the gas-phase dissociative ionization e⁻ + Ti(SMe)4 → Ti(SMe)3 + SMe⁺ (rearranged) + 2 e⁻
functional: PBE0-D3(BJ)//ωB97X-D3(BJ)
remark: not checked against measurements
thermochemical threshold energy at 0 K: 10.94 eV